Computed values

HSE gives the (11-20) surface plane of Ca2TeCl2 [P-3m1, trigonal] (slab thickness = 9.0 Å) an electron affinity of 1.84 eV.
DD-RSH-CAM predicts that Sr2VN3 [C2/c, monoclinic] has a calculated largest gap near EF of 3.120 eV and a calculated gap between the highest occupied and lowest unoccupied levels of 3.120 eV.